First-principles data

compound  space group  system  method  remark  effective mass of electrons [m_e]
Zn2HgP6F6  C2/m  -  DFT (LDA)  -  0.25
AlSr2NbO6  P4/mmm, No. 123  -  AM05  -  0.39
Na2AlFeO4  P2/m, No. 10  -  DFT-PBEsol  doubtful  3.63
B6NP4As  P3m1  at 5 GPa  DFT-PBEsol  doubtful: the gap is so narrow that the bands may be inverted  0.29
SiSn  I-4, No. 82  (001) in-plane biaxial strain of +0.8%  DFT (LDA)  -  0.12
Li8SnGeO8  Amm2  -  mBJ  -  0.78
C22H12S4  P-1, No. 2  under 2 GPa  rVV10  doubtful: the cell isn't fully relaxed  2.85
Mg3Cd5S8  R3m, No. 160  -  DFT-r2SCAN  -  0.21